First-principles data

Calculations on Rb2WOCl5 [I4mm] (-0.75% uniaxial strain along [001]) with PET-OMat-S (machine-learned potential) (remark: without LO-TO splitting) yield a highest phonon wavenumber at q = 0 (without LO–TO splitting) of 876 1/cm.